First-principles data

Compound	Case	Method	Remark	Result
TiN(111), with a full layer of O in the places of the next N, and H on one O in three	surface O atom (bonded to 3 Ti, and to Hf of the adsorbate; 0.2 Å above the adsorbate-free surface's top heavy atom) beside intact adsorbed HfI4, coverage 1.08 per nm²	r2SCAN+rVV10	an idealized termination	bond length O-Ti 2.17 Å; bond length O-Hf (to the adsorbate) 2.02 Å
hydroxylated anatase TiO2 (001) facet with 4.7 singly coordinated OH groups per nm²	surface O atom (bonded to Ti, and to Si of the adsorbate; accepting an H bond from O; 0.1 Å above the adsorbate-free surface's top heavy atom) beside the adsorbed product of the step O-H* + SiMe3(NMe2) → O-SiMe3* + HNMe2, surface coverage 0.78 nm⁻²	r2SCAN+rVV10	the real surface's full reconstruction is left out; the product may have lower forms	bond length O-Ti 1.82 Å; bond length O-Si (to the adsorbate) 1.69 Å; hydrogen-bond length from H to its acceptor (accepted from O) 1.62 Å